elemental silicon-I, Hf_i, charge +1, spin 3/2, about Td symmetry, nucleus: Si with 4 Si at 2.32 to 2.35 Å, 4.84 Å from the atom with the most spin, mean of 4 alike; DD-PBE0 on HSE06 geometries; net spin on the atom (in its Voronoi cell) 0.017 electrons